Q: What does ωB97M-V/SMD//B3LYP-D4 with no outer waters give for [Fe(CN)<sub>2</sub>(H<sub>2</sub>O)<sub>4</sub>]⁺ dissolved in water (octahedral, sextet, ligand bound by 2 C; ligand, in any protonation state: cyanide)?
A: The Wiberg bond order from Fe to the ligand's C is 0.41, the lowest Wiberg bond order from Fe to water is 0.18 and the highest Wiberg bond order from Fe to water is 0.23.